Task: estimate the hybrid DFT (HSE06) result for CdZn₂Te₃ [Cc].
Answer: calculated least direct gap 1.94 eV

Q: What does DFT (r2SCAN) give for a (100) slab of Co₁₇P₈ [Fm3̄m]?
A: The work function is 5.15 eV.